First-principles data

hexagonal NScTi₂ in P6₃/mmc; MACE-MPA-0 (machine-learned potential); bulk modulus B_0: 125 GPa
SmAg2Zn in C2/c; PET-OMat-S (machine-learned potential); E_form: -0.29 eV per atom
monoclinic Ag₃Fe₂IrNi in Cm; HSE06; E_form: 0.15 eV per atom
monoclinic Ge₅NbSiTi₂ in C2, pressure: 2 GPa; HSE03; D(E) averaged from about 0.2 eV below to about 0.2 eV above E_F: 0.272 states/eV per atom
rhombohedral dicalcium nitride in R3̄m; LDA; theoretical band gap: 0.00 eV
orthorhombic Nb₂NiV in Ama2, +0.8% [010] uniaxial strain; r2SCAN; V/N: 15.1 Å3/atom
trigonal Pb₅Se₃Te₃Zn in P3m1; r2SCAN; E_form: -0.53 eV per atom
Pb2STe in Cm; r2SCAN; E − E(C2/m ordering): -8.551 meV per atom
monoclinic AlSiTe₃ in C2/m; rev-vdW-DF2; V/N: 29.2 Å3/atom
trigonal Re₂STe₇Zr₂ in P3m1; HSE06; theoretical band gap: 0.00 eV
TiSe2 in P42/mnm; PBEsol; D(E) averaged from about 0.2 eV below to about 0.2 eV above E_F: 0.211 states/eV per atom
Ga2AlAs2P in P3m1; M06-SX; theoretical minimum direct energy gap: 1.796 eV